ordered Hf<sub>0.5</sub>Zr<sub>0.5</sub>O<sub>2</sub> (space group Pc, no. 7), Mg atom occupying a Hf lattice site complexed with a N atom occupying an O lattice site, polar orthorhombic phase, Hf and Zr in alternate (001) planes, charge +2, spin 1/2, on the O site with 2 Hf and 1 Zr at a mean 2.11 Å, about C1 symmetry, nucleus: Mg with 6 O at 1.93 to 2.33 Å and 1 N at 2.30 Å, part of the defect, 2.3 Å from the atom with the most spin
functional: HSE06
²⁵Mg nuclear quadrupole coupling constant: 12.4 MHz
asymmetry parameter of the electric-field-gradient (EFG) tensor: 0.85
Voronoi spin population of the atom: 0.003 electrons
s contribution to the site's PAW-sphere spin magnetisation: -0.001 electrons
p contribution to the site's PAW-sphere spin magnetisation: -0.001 electrons
d-orbital spin population in the atom's PAW sphere: 0.001 electrons

InGaZnO4 (space group P2/m), Li on Zn's site next to Mg on Zn's site, Ga and Zn ordered in rows, charge +1, spin 1, about Cs symmetry, nucleus: Mg with 5 O at 1.97 to 2.17 Å, part of the defect, 4.11 Å from the atom with the most spin
functional: PBEsol on HSE06 geometries
²⁵Mg nuclear quadrupole coupling constant: -2.33 MHz
Voronoi spin population of the atom: 0.000 electrons